DFT results

When the reaction O-H* + Ru(tmm)(CO)3 → O-Ru(CO)3(tmm·H)* (Ru(tmm)(CO)3 = tricarbonyl(trimethylenemethane)ruthenium) at a full inhibitor layer of (dimethylamino)trimethylsilane (bound by SiMe3(NMe2) → SiC3H9* + C2H6N*; 0.7 per nm²) on dried amorphous SiO2, with strained, exposed Si and 1.4 free OH per nm² (1.45 nm² cell) is calculated with optB88-vdW//r2SCAN+rVV10 (remark: not checked against measurements; one patch of a glass that a learned potential made; the slab has a lower form), the ETS relative to the separated reactants is 0.20 eV, the ETS − EIS, with the adsorbed state as initial state (IS) is 1.14 eV, the change in transition-state energy on inhibition, inhibited minus uninhibited, most favourable site on each surface is 0.26 eV and the energy of the adsorbed products relative to the separated reactants is -1.00 eV.
When the reaction Ru(EtCp)2 → Ru(EtCp)* + EtCp* (Ru(EtCp)2 = bis(ethylcyclopentadienyl)ruthenium) at a full inhibitor layer of butanoic acid (bound by nPrCOOH → C4H7O2* + ½ H2; 6.1 per nm²), less one molecule per cell, on clean (111) surface of copper (supercell area 1.48 nm², p_gas = 10 Pa) is calculated with transition-state theory on r2SCAN+rVV10 (remark: not checked against measurements; a surface atom is drawn up, over an unknown barrier; from a constrained structure, not a true saddle; the final products' energy is unknown; the inhibitors move aside, over an unknown barrier; with estimated vibrations), the lg(r_net / s⁻¹) per site, competing pathways excluded, T = 150 °C is -47.9, the lg(r_net / s⁻¹) per site, competing pathways excluded, T = 250 °C is -38.9 and the lg(r_net / s⁻¹) per site, competing pathways excluded, T = 350 °C is -32.7.
We ran transition-state theory on rev-vdW-DF2//r2SCAN+rVV10 on the reaction O-[C4H12NSi]* + MoCl5 → O-MoCl4* + [C4H12NSi]Cl at a full inhibitor layer of bis(dimethylamino)dimethylsilane (bound by SiMe2(NMe2)2 + H* → SiC4H12N* + C2H7N; 1.8 per nm²) on amorphous Al2O3 surface bearing 7.2 OH groups per nm² (supercell area 1.11 nm², p_gas = 10 Pa) (remark: not checked against measurements; an unconfirmed saddle; one patch of a glass that a learned potential made; other bonds change too; the slab has a lower form; with estimated vibrations) and found that its lg(r_net / s⁻¹) per site, competing pathways excluded, T = 250 °C is -6.5, its lg(r_net / s⁻¹) per site, competing pathways excluded, T = 400 °C is -5.4 and its lg(r_net / s⁻¹) per site, competing pathways excluded, T = 550 °C is -4.6.
We ran transition-state theory on rev-vdW-DF2//r2SCAN+rVV10 on the reaction [C4H4N]* + Mo(CO)6 → [C4H4N]Mo(CO)5* + CO at a full inhibitor layer of pyrrole (bound by pyrrole → C4H4N* + ½ H2; 3.9 per nm²), less one molecule per cell, on clean TiN(100) (supercell area 1.78 nm², p_gas = 10 Pa) (remark: not checked against measurements; from a constrained structure, not a true saddle; with estimated vibrations) and found that its lg(r_net / s⁻¹) per site, competing pathways excluded, T = 350 °C is -9.2.
When the reaction HfCp(NMe2)3 → Hf(NMe2)3* + C5H5* (HfCp(NMe2)3 = (cyclopentadienyl)tris(dimethylamido)hafnium) on (2×2)-O/Ru(0001) with 1/4 ML of O at hcp sites (1.01 nm² periodic slab model) is calculated with rev-vdW-DF2//r2SCAN+rVV10 (remark: r2SCAN+rVV10 missed its lab check on barriers; from a constrained structure, not a true saddle), the ETS relative to the separated reactants is -1.29 eV.
When the reaction Ru(dmbd)(CO)2* + H2 → Ru(dmbd)(CO)(H2)* + CO on OH-terminated amorphous HfO2 (6.7 groups/nm²) bearing Ru(dmbd)(CO)2* formed from Ru(dmbd)(CO)3 by CO elimination (1.19 nm² periodic slab model) is calculated with rev-vdW-DF2//r2SCAN+rVV10 (remark: not checked against measurements; one patch of a glass that a learned potential made; the precursor's own reaction is doubtful), the energy cost of desorbing the volatile by-product is 0.24 eV.
When the reaction Ru(tmm)(CO)3 → Ru(tmm)(CO)2* + CO* (Ru(tmm)(CO)3 = tricarbonyl(trimethylenemethane)ruthenium) on W(110) with a (2×1) array of threefold-coordinated O adatoms at a coverage of 0.5 ML (1.13 nm² periodic slab model) is calculated with r2SCAN+rVV10 (remark: this method missed its lab check on barriers; a bond of the adsorbed molecule is much longer than in the gas; a lower path may exist; a lower, reacted state exists; the saddle may be that of another motion), the ETS − EIS, with the adsorbed state as initial state (IS) is 0.25 eV.
We ran optB88-vdW//r2SCAN+rVV10 on the reaction CH3O3S* + H2 → MeSO3H + H* at a full inhibitor layer of methanesulfonic acid (bound by MeSO3H → CH3SO3* + ½ H2; 5.9 per nm²) on clean (110) surface of molybdenum (1.54 nm² periodic slab model) (remark: r2SCAN+rVV10 missed its lab check on layers' densities and losses; a higher saddle may lie on the way; an unconfirmed saddle) and found that its ETS − EIS, with the adsorbed state as initial state (IS) is 1.13 eV, its ETS relative to the separated reactants is 0.93 eV and its largest barrier from any local minimum along the path is 1.33 eV.